DFT results

We ran DFT-PBEsol on a sheet of HfSnS2Se2 (+1% uniaxial strain along a shortest lattice vector) (remark: doubtful) and found that its workfunction is 5.88 eV.
We ran DFT (LDA) on an ultrathin sheet of nickel hexathiohypodiphosphate (+1.5% in-plane biaxial strain) (remark: doubtful) and found that its workfunction is 5.28 eV.
When a sheet of Fe2SbPSe6 is calculated with DFT-PBE (remark: doubtful), the workfunction is 4.90 eV.
We ran rSCAN on an ultrathin sheet of Ti3SnSe8 (remark: doubtful) and found that its workfunction is 5.52 eV.
We ran DFT-r2SCAN on an ultrathin sheet of tantalum disulphide (lattice fixed to that of TaSe2) and found that its workfunction is 5.15 eV.
We ran DFT-PBE on an ultrathin sheet of carbon (+2.4% in-plane biaxial strain) (remark: doubtful) and found that its workfunction is 4.44 eV.
We ran DFT (LDA) on a sheet of Ga2SeTe2 (remark: doubtful) and found that its workfunction is 5.57 eV.
When an ultrathin sheet of niobium(IV) sulfide is calculated with DFT-PBEsol, the workfunction is 5.32 eV.
We ran DFT-PBE on an ultrathin sheet of germanium and found that its workfunction is 4.69 eV.
We ran DFT-r2SCAN on a sheet of NbWS4 (+3% biaxial strain in its plane) and found that its workfunction is 6.13 eV.
When a sheet of YVS6 (+2.4% biaxial strain in its plane) is calculated with DFT-PBEsol (remark: doubtful), the workfunction is 5.92 eV.
When a sheet of Cr3Se4 (+1% uniaxial strain along a shortest lattice vector) is calculated with DFT (LDA), the workfunction is 5.16 eV.
When an ultrathin sheet of NbWS2Te2 (-0.5% in-plane biaxial strain) is calculated with DFT-r2SCAN (remark: doubtful), the workfunction is 4.90 eV.
When an ultrathin sheet of HfSSe (lattice fixed to that of MoSSe) is calculated with DFT-PBEsol, the workfunction is 5.43 eV.
We ran DFT-PBEsol on a sheet of Ta3Se4S2 and found that its workfunction is 4.87 eV.
We ran DFT-PBEsol on an ultrathin sheet of titanium(IV) selenide (lattice fixed to that of GeSe2) and found that its workfunction is 5.41 eV.